Calculated properties

DFT-HSE06 run on diamond cubic Si (Fd-3m), Ge on Si's site next to interstitial H, charge 0, spin 1/2, about C3v symmetry, nucleus: Si with 4 Si at 2.33 to 2.36 Å, 3.52 Å from the atom with the most spin, mean of 3 alike (remark: this charge is never the stable one; probably depends on the cell's size) finished: local spin population from Voronoi analysis = 0.015 electrons, local s-channel spin population (PAW-sphere projection) = 0.001 electrons, PAW-sphere p spin population of the atom = -0.001 electrons, d-orbital spin population in the atom's PAW sphere = 0.002 electrons